Computed values

Compound  System  Method  Remark  Isotropic hyperfine interaction with the oxygen-17 nucleus [MHz]  A_dip(¹⁷O) (A∥ = A_iso + 2A_dip) [MHz]  Quadrupolar coupling constant χ of oxygen-17 [MHz]  Spin density integrated over the atom's Voronoi cell [electrons]
baddeleyite (ZrO2)  Sc_Zr-Y_Zr complex, charge -1, spin 1/2, about C1 symmetry, nucleus: O with 2 Zr at 2.05 to 2.12 Å and 1 Sc at 2.08 Å, 2.8 Å from the atom with the most spin  DD-PBE0 on HSE06 geometries  this charge is never the stable one  -8.94  -8.41  -1.15  0.049